Calculated properties

Within r2SCAN+rVV10, a surface Si atom (bonded to 3 N, and to N of the adsorbate; 0.2 Å below the adsorbate-free surface's top heavy atom; one of 3 alike) beside intact adsorbed Hf(NEtMe)4 on pristine (0001) facet of β-phase Si3N4 (at a coverage of 0.67/nm²) (remark: the surface is metastable, as it has a lower form; partly dissociated, with a bond stretched by over 18%) is found to have a min. Si-N bond distance of 1.70 Å, a longest Si-N bond distance of 1.79 Å and a Si–N bond length to the adsorbate of 1.79 Å.